| Formula | Space group | Case | Theory | Result |
|---|---|---|---|---|
| Ag2Ga2S3Te | C2 | +0.75% biaxial strain in the (010) plane | DFT-PBEsol | lowest optical phonon at the zone centre (negative if imaginary) 23.52 cm⁻¹ |
| AsTe3 | Pmmm | on the lattice of SbTe3 | DFT (LDA) | lowest optical phonon at the zone centre (negative if imaginary) -40.80 cm⁻¹ |
| MoPtCu | P-6m2 | - | PET-OMAD-S (machine-learned potential) | lowest optical phonon at the zone centre (negative if imaginary) 83.88 cm⁻¹ |
| AlAgSiS4 | I-4 | - | N12 | lowest optical phonon at the zone centre (negative if imaginary) 66.14 cm⁻¹; mean electronic relative permittivity 5.008; long-wavelength refractive index (mean over directions) 2.238; birefringence (extraordinary less ordinary index) -0.008 |